Simulation summary

Within LAK on r²SCAN geometries, an In atom (with a share of the trapped electrons; neighbours O at 2.17, 2.20, 2.25, 2.31 and 2.39 Å; nearest metal In at 3.14 Å; 1.89 Å from the defect) at an O vacancy (charge 0; the missing O was bonded to 2 In and 1 Zn; nearest metals In at 1.6 Å, In at 1.9 Å, Zn at 3.4 Å, Zn at 3.4 Å and Zn at 3.5 Å) in InGaZnO<sub>4</sub> (amorphous, low density, 5.53 g/cm³) (remark: such values missed their lab check, which had only other elements; a learned potential made the glass) is found to have a QCC C_Q for In-115 of -117 MHz and a quadrupolar asymmetry of 0.74.